Simulation summary

Calculations on Mo3VS8 [P-6m2] (pressure: 3 GPa) with HSE06+D3(BJ) yield a net magnetic moment of 0.08 μB per atom.
Calculations on ordered PuIn0.5Ga0.5 [P4/mmm] with PBEsol+SOC yield a net magnetic moment of 0.00 μB per atom.